{"compound": "H-covered Si(110) (one H on each first-layer Si) after incorporating 2.4 HCl units per nm² of surface", "system": "recoil ejection of H from the surface, kick along the outward normal to the H atom, which has 1 H-Si bond to the surface and is outermost, 1.25 nm² cell at 0 K", "method": "r2SCAN", "interatomic distance in the H–Si bond to the surface before momentum transfer [Å]": 1.48, "initial Bader charge of the H recoil atom [e]": -0.61}